[HSE06] oxygen vacancy with incorporated hydrogen near the interface between amorphous HfO₂ and the amorphous SiO₂ beneath it, depth in a-SiO₂ = 1.5 Å, relative to interface 1 (remark: one site in one model; not checked against measurements): binding energy (positive if bound) relative to a free H atom (charge +1 before and after) = 4.02 eV, binding energy (positive if bound) relative to a free H atom (charge 0 before and after) = 2.17 eV, binding energy (positive if bound) relative to a free H atom (Fermi level at mid-gap of amorphous HfO2) = 2.90 eV
[optB88-vdW//rev-vdW-DF2] the reaction Mo(C6H6)2* → Mo(cyclo[CCHCHCHCHCH])(C6H6)* + H* on Mo(321) precovered with 6.6 CO per nm², 1.67 nm² cell (remark: the same calculation in rev-vdW-DF2 missed its lab check on clean surfaces' barriers): energy of the transition state relative to the gas-phase reactant = -2.52 eV
[r2SCAN+rVV10 on rev-vdW-DF2 geometries] 4H-SiC(0001) slab whose top Si atoms each carry one OH, ordered monolayer of the aminosilane C15H33NSi (O-H* + R-SiMe2(NMe2) → O-SiMe2R* + HNMe2, R = undec-10-enyl), grafting density 2.44 molecules/nm², 1 per simulation cell (remark: this kind of calculation missed its lab check; on the hexagonally stacked one of this polytype's two terraces; such changes were mostly too negative; the uncoated slab has two close forms, which differ in work function): change in work function on coating (the step in the vacuum level, with no band bending) = 0.02 eV
[HSE06] alpha-Al2O3 in R-3c, C on Al's site next to Si on Al's site, charge +1, spin 1/2, about C3 symmetry, nucleus: Si with 6 O at 1.77 to 1.87 Å, part of the defect, 3.58 Å from the atom with the most spin (remark: the isotropic part lacks core polarization): isotropic ²⁹Si hyperfine coupling a = -0.71 MHz, axial ²⁹Si hyperfine coupling b (A∥ = a + 2b) = -0.26 MHz
[r2SCAN+rVV10] wz-Al₀.₇₅Sc₀.₂₅N with Si and compensating vacancies on 6.25% and 2.08% of the cation lattice sites, respectively, (0001) epitaxial film, biaxial strain of -3%, alloy modelled by one Al₃₂Sc₁₂Si₃N₄₈ SQS, spatially uniform P reversal passing through hexagonal BN-like layers (remark: this method missed its lab check; real films switch at far lower fields): intrinsic coercive field from the path's steepest slope (forward) = 39.5 MV/cm, intrinsic coercive field from the path's steepest slope (backward) = 40.1 MV/cm
[HSE06 on r2SCAN geometries] amorphous oxide of In and Ga in the atomic ratio 2:1, O atom (bonded to 2 In and 1 Ga at 1.87 to 2.20 Å), defect-free, melt-quenched sample 5 (remark: such values missed their lab check; a learned potential made the glass): quadrupole coupling C_Q of ¹⁷O = 4.39 MHz
[HSE06] boron nitride (BN) in F4̄3m, #216, molybdenum interstitial defect (Moᵢ), neutral charge state (remark: from a small supercell, whose images affect the defect strongly): distance from Mo to N (the nearest N) = 2.02 Å, stretching force constant between Mo and N (the nearest N) = 21.2 eV/Å², distance from Mo to N (the 2nd to 3rd nearest N) = 2.03 Å, stretching force constant between Mo and N (the 2nd to 3rd nearest N) = 20.1 eV/Å², distance from Mo to N (the 4th to 6th nearest N) = 2.05 Å, stretching force constant between Mo and N (the 4th to 6th nearest N) = 20.1 eV/Å²
[r2SCAN+rVV10] Pca2_1 Hf₀.₅Zr₀.₅O₂(111) ferroelectric capacitor with Pt(111) electrodes under short-circuit boundary conditions, 6 cation planes thick, ordered alloy, fcc Pt strained to fit the film, abrupt single-domain model, polarization counted from cubic fluorite, with Ta in place of all the outermost cations and 1/2 O added for each outermost cation at its top interface, polarized toward the top interface, at the interface that the polarization points away from (remark: not checked against measurements; an electrode reconstructed): areal density of contacts from the film's Zr to the electrode's Pt = 8.8 per nm², shortest length of contacts from the film's Zr to the electrode's Pt = 3.08 Å, mean length of contacts from the film's Zr to the electrode's Pt = 3.33 Å
[HSE06-D3(BJ)//r2SCAN+rVV10] otherwise H-covered Si(001)-2×1 with rebonded SB steps, reaction Br* + H* → HBr(g) (recombinative desorption) at two neighbouring rebonded atoms at a step's foot (Ge-Br and Ge-H), 4.73 nm² cell (remark: r2SCAN+rVV10 missed its lab check on barriers; a state with two lone dangling bonds may have a lower, spin-polarized form; no saddle was found): activation barrier = 2.62 eV
[RPBE//rev-vdW-DF2] deposition of MoSi₂(s) from Mo(CO)₆(g) and 6 SiH₂I₂(g), releasing 4 SiHI₃(g), 6 CO(g) and 4 H₂(g) (remark: this method missed its lab check, putting depositions too far uphill): electronic reaction energy = 3.28 eV, reaction free energy with each gas at 1 bar (200 °C) = -1.23 eV, reaction free energy with each gas at 1 bar (300 °C) = -2.08 eV, reaction free energy with each gas at 1 bar (400 °C) = -2.93 eV
[ωB97X-D3(BJ)] protolytic elimination of HF from Ir(OH)₃F₃ + H₂O to form Ir(OH)₄F₂ in the gas phase: activation entropy at 298 K and 1 bar (from separated reactants, quartet path) = -137.1 J/(mol K), zero-point contribution to the activation enthalpy (from separated reactants, quartet path) = 2.6 kJ/mol
[r2SCAN+rVV10//rev-vdW-DF2] the reaction Ni(tmeda)Cl2* → Ni(tmeda)Cl* + Cl* on Ni/Si-terminated NiSi(111) precovered with 2.6 Si per nm², 1.54 nm² cell, tmeda: tetramethylethylenediamine (remark: the same calculation in rev-vdW-DF2 missed its lab check on clean surfaces' barriers; an adsorbed state may be short-lived; the surface itself rearranges; may be bound too weakly, as this method favours another spin; further bonds break past the saddle): activation barrier from the adsorbed reactant = 0.20 eV
[HSE06] Ge dangling bond back-bonded to three Ge atoms near the GeO₂/Ge(111) interface, 0.8 angstroms inside the germanium from interface 2 (remark: one site in one model; shallow levels aren't counted): stable charge with the Fermi level at the VBM of Ge = 0.00 e, stable charge with the Fermi level at the CBM of Ge = -1 e
[rev-vdW-DF2] bare RuAl(110), ordered monolayer of the thiol C6HF5S (R-SH → RS* + ½ H2, R = pentafluorophenyl), 2.66 molecules per nm², 1 per cell (remark: this kind of calculation missed its lab check; r2SCAN+rVV10's magnetism here may be an artefact; such changes were mostly too negative; a packing with broken molecules is lower, so the layer may not last): change in work function on coating = 0.21 eV
[optB88-vdW//rev-vdW-DF2] the reaction Hf(NH2)F3* → Hf(NH)F3* + H* on Hf/N-terminated HfN(100) (remark: the same calculation in rev-vdW-DF2 missed its lab check; the barrier may be too low, as DFT didn't follow the whole path): activation barrier from the adsorbed reactant = 1.00 eV
[B3LYP-D4/C-PCM] hydrolysis of the Sn–O bond in the SnO₂ cluster model Sn(OH)₃-OSn(OH)₃ by H2O in aqueous solution, 6 extra explicit H2O, pure water, hydrolysis reaction (remark: this method missed its lab check; a structure keeps a stray imaginary mode; the metal has fewer neighbors than in many solids, so may react far more easily than its film; the metal may hold too few waters; ωB97M-V's barriers on metals are below measured ones; forms with a further bridge, which can be much lower, were left out): Gibbs energy rise at 25 °C (between the two points that set ωB97M-V's barrier) = 55.1 kJ/mol